Within r2SCAN+rVV10, Ca5Cd3O8 (R-3m) is found to have a V/N of 13.3 Å³ per atom.
Ba4Sb2O9 (P63/m) was studied in r²SCAN, where its V/N equals 17.7 Å³ per atom.